Computed values

DFT-HSE06 run on O vacancy with added H near the interface of SiO2 on the polar faces of 4H-SiC (model 3), 0.8 Å into a-SiO2 from interface 1, SiO2/4H-SiC(0001) (Si face) (remark: one site in one model; the carrier is trapped on other atoms nearby; its depth differs with its charge; not checked against measurements) finished: binding energy of H relative to a free H atom (positive if bound), charge state -1 before and after binding = 1.98 eV